DFT results

Crystal	Symmetry	Case	Method	Remark	Total magnetic moment per atom [Bohr magnetons per atom]	measured
MnPtCu2	P4/mmm	at 5 GPa	PBEsol+SOC	-	1.12	-
orthorhombic intermetallic Ti5Cu6Al	Immm	+1.6% biaxial strain in the (010) plane	HSE06 hybrid DFT	-	0.42	-
cubic chromium bismuth oxide CrBiO3	Pm-3m	-	r2SCAN meta-GGA	-	0.00	CrBiO3 (C2/c): saturation moment per atom 0.01 μB (in a saturating field, approximate weak net moment of antiferromagnet, below 120 K)
Cs2CaV2O7	I4/mmm	-	r2SCAN meta-GGA	-	0.00	-
tetragonal intermetallic MnNi2Al3	P4/mmm	-	r2SCAN meta-GGA	-	0.00	-
orthorhombic intermetallic Nb2CoAl3	Cmmm	-	SOGGA11	-	0.11	-
tetragonal intermetallic MnCu14Al	P4/mmm	-	PBEsol+SOC	-	0.26	-
tetragonal intermetallic MnAu4Cd3	I4/mmm	on the lattice of MnAu4Zn3	WC	-	0.49	-
monoclinic sodium lithium rhodium oxide Na2Li2RhO4	C2/m	-	HISS	-	0.11	-
hexagonal iron aluminum germanide Fe6AlGe	P-6m2	spins alternating (0001) planes	r2SCAN meta-GGA	-	0.07	-
orthorhombic manganese cobalt silicide Mn5Co6Si	Immm	+4.5% biaxial strain in the (001) plane	DFT (PBEsol)	-	1.76	-
Fe14AlSn	Cmmm	-1% biaxial strain in the (010) plane	HSE06 hybrid DFT	-	2.36	-
antifluorite potassium hexachlororhenate	Fm-3m	-	PBEsol+SOC	not the ground state	0.32	-
tetragonal Mn2Zr2CSn2	I4/mmm	on the lattice of Mn2Zr2CGe2	HSE06 hybrid DFT	doubtful: the run may have ended in a false, metastable or unconverged electronic or spin state	0.57	-
NbMn8Ni3	P3m1	-	vdW-DF-C09	-	0.00	-
Fe5Hg	Cmmm	-	HSE06 hybrid DFT	-	2.48	-
Cs2MnF6	P-3m1	-2% biaxial strain in the (0001) plane	vdW-DF-cx	-	0.33	-
rhombohedral SbNi2GaO6	R3	-	vdW-DF-cx+U	-	0.00	-
cubic intermetallic RuPtPdCu	F-43m	on the lattice of FePtPdCu	HSE12s	-	0.88	-
tetragonal Dy4SiSe3	I4/mmm	-	r2SCAN+SOC	-	2.30	-
manganese aluminum boride MAB phase	Cmmm	+1% uniaxial strain along [001]	r2SCAN meta-GGA	-	0.19	-
TbPtAs	F-43m	-	r2SCAN meta-GGA	-	2.00	-
orthorhombic intermetallic Cu3Co5	Pmm2	on the lattice of Rh3Co5	BEEF-vdW	-	1.06	-
orthorhombic intermetallic Nb2Fe3Pt3	Pmmm	-	MGGAC	-	0.50	-